According to PBEsol, BaSrCa2O2Te2 (P3m1) (+1.2% biaxial strain in the (0001) plane) has a frequency of the lowest Γ-point optical mode (negative values denote imaginary frequencies) of 47.13 cm⁻¹, a mean electronic dielectric constant ε_∞ of 4.777, a n_avg (long-wavelength limit, mean over directions) of 2.186 and a birefringence (n_e − n_o) of -0.037.
According to HSE06+D3(BJ), HgB2C8N8 (P-3m1) has a frequency of the lowest Γ-point optical mode (negative values denote imaginary frequencies) of 37.07 cm⁻¹.
According to r2SCAN, Ti4Cr (I4/m) (+3% biaxial strain in the (001) plane, other dimensions held) has a frequency of the lowest Γ-point optical mode (negative values denote imaginary frequencies) of 74.21 cm⁻¹.
According to SevenNet-0 (machine-learned potential), Hf4ON (Cmmm) has a frequency of the lowest Γ-point optical mode (negative values denote imaginary frequencies) of -43.66 cm⁻¹.
According to PET-OMat-S (machine-learned potential), Mg4SnSe2Te3 (R3m) (+1% biaxial strain in the (0001) plane) has a frequency of the lowest Γ-point optical mode (negative values denote imaginary frequencies) of 43.17 cm⁻¹.
According to PBEsol, Zn3Ag (Cmmm) has a frequency of the lowest Γ-point optical mode (negative values denote imaginary frequencies) of 72.18 cm⁻¹.
According to r2SCAN, CdSnSiO5 (C2/c) (-2.4% uniaxial strain along [001]) has a frequency of the lowest Γ-point optical mode (negative values denote imaginary frequencies) of 24.58 cm⁻¹, a mean electronic dielectric constant ε_∞ of 3.501 and a n_avg (long-wavelength limit, mean over directions) of 1.871.
According to r2SCAN, Ga3NO3 (R-3m) has a frequency of the lowest Γ-point optical mode (negative values denote imaginary frequencies) of 82.48 cm⁻¹, an average κ_L at room temperature of 16.56 W/mK, a κ_L perpendicular to c at room temperature of 16.20 W/mK, a c-axis lattice thermal conductivity at room temperature of 17.27 W/mK and an orientation-averaged phonon thermal conductivity at room temperature for isotopically pure material of 16.72 W/mK.
According to PBEsol, MgZnSi (P-62m) has a frequency of the lowest Γ-point optical mode (negative values denote imaginary frequencies) of 101.2 cm⁻¹, a 300 K lattice-scattering resistivity in the basal plane of 17.47 uOhm cm, a c-axis ρ_e-ph at room temperature of 8.578 uOhm cm, an EPC constant λ of 0.467 and an electronic mean free path ℓ at room temperature of 10.07 nm.
At the PET-OMat-S+D3(BJ) (machine-learned potential) level, MgAl2Te4 (R-3m) shows a frequency of the lowest Γ-point optical mode (negative values denote imaginary frequencies) of 29.28 cm⁻¹.
According to HSE06+D3, CaMgAsCl (R-3m) (at 3 GPa) has a frequency of the lowest Γ-point optical mode (negative values denote imaginary frequencies) of 84.33 cm⁻¹.
At the r2SCAN level, Mo2GaC (C2/m) shows a frequency of the lowest Γ-point optical mode (negative values denote imaginary frequencies) of 67.02 cm⁻¹.
According to HSEsol, MgY3N (Pm-3m) has a frequency of the lowest Γ-point optical mode (negative values denote imaginary frequencies) of 114.9 cm⁻¹.
At the HSE06 level, BaSrAuBi (F-43m) shows a frequency of the lowest Γ-point optical mode (negative values denote imaginary frequencies) of 36.78 cm⁻¹.
At the r2SCAN level, SnGe (Pmna) (+1% uniaxial strain along [010]) shows a frequency of the lowest Γ-point optical mode (negative values denote imaginary frequencies) of 38.94 cm⁻¹.
At the SevenNet-0 (machine-learned potential) level, open-framework Si (Si24) (Cmcm) (+0.5% biaxial strain in the (010) plane) shows a frequency of the lowest Γ-point optical mode (negative values denote imaginary frequencies) of 53.74 cm⁻¹.